DFT results

CdHg3SeTe3 [Amm2, no. 38]; HSE06; average volume per atom 34 Å³/atom
Ba2CoAgC [P4/mmm, no. 123], external pressure of 3 GPa; HSE06 (remark: without LO-TO splitting); top zone-centre optical mode 652 cm⁻¹
BaMg4Ge2Si [P4/mmm, no. 123]; PBEsol; electronic DOS in a window of about ±0.2 eV centered on the Fermi energy 0.202 states/eV per atom; shear modulus (VRH average) 40.45 GPa; Young's modulus (Voigt–Reuss–Hill average) 96.18 GPa; elastic constant C11 104.6 GPa; elastic constant C12 23.98 GPa; elastic constant C13 28.24 GPa
CdHg4SSe4 [Imm2, no. 44]; Stillinger-Weber (force field); average volume per atom 27 Å³/atom